Calculated properties

Q: What does DFT (r2SCAN) give for Ti₂MoSn (P4/mmm)?
A: The 450 nm reflectance is 51 %, the 550 nm reflectance is 55 %, the 633 nm reflectance is 58 % and the 650 nm reflectance is 58 %.

Task: estimate the GW (G₀W₀@r2SCAN) result for triclinic CaSi₂O₅.
Answer: theoretical minimum direct band gap 8.54 eV, VBM quasiparticle weight Z 0.81 and Z_CBM 0.86

Task: estimate the r2SCAN+U+rVV10 result for CsMn₂SnCl₈ (P-3).
Answer: hole effective mass in the ab plane 18 m_e and hole effective mass along c 9.3 m_e

Q: What does r2SCAN+rVV10 give for La₆SiAs₂Te₃ (C2/m)?
A: The mean La Bader volume is 24.0 Å3, the mean Si Bader volume is 36.9 Å3, the mean As Bader volume is 36.2 Å3 and the mean Te Bader volume is 42.7 Å3.